DFT results

With GFN1-xTB (tight binding), we obtain for the tin carbide SnC11 in P-6m2, no. 187 a lowest optical phonon at the zone centre (negative if imaginary) of -1080 cm⁻¹.